Computed values

| Crystal | Symmetry | Case | Functional | Remark | Result |
|---|---|---|---|---|---|
| tetragonal PtGe₃Se₃Te | P4/mmm | uniaxial strain ε = +2% along [110] | DFT (r2SCAN) | doubtful | density of states within about 0.2 eV of the Fermi level 0.223 states/eV per atom |
| rock-salt zirconium monocarbide | Fm-3m | - | DFT-PBEsol | - | density of states at the Fermi level 0.151 states/eV per atom; mean Fermi velocity 5.473 10⁵ m/s |